First-principles data

| compound | symmetry | method | result |
|---|---|---|---|
| C20H17N3 | P21 | r2SCAN+rVV10 | m*_DOS (electrons) 7.1 m₀; effective density of states for electrons at T = 300 K 4.8e+20 cm^-3; spacing of the two lowest CBs 0.00 eV; hole effective mass 6.5 m₀; density of states effective mass of holes 5.6 m₀; N_V (300 K) 3.3e+20 cm^-3 |
| monoclinic CaY₅Bi₆ | #12 | r2SCAN+rVV10 | shortest Y–Bi bond length 3.13 angstrom; shortest Ca–Bi bond length 3.19 angstrom |
| monoclinic Ba₃SrPt₂ | #12 | r2SCAN+rVV10 | total DOS at the Fermi energy calculated with SOC 0.43 per eV per atom |
| tetragonal LaScGa₆ | #123 | DFT (r2SCAN) | unscreened Drude plasma frequency ħω_p 5.95 eV; lowest plasmon energy 13.91 eV; plasmonic quality factor −ε_1/ε_2 at 633 nm 0.51; solar energy absorption of an opaque layer 28 %; fraction of daylight transmitted by a 10-nm-thick film 14 %; hyperbolic spectral bandwidth Δ(ħω) 0.00 eV |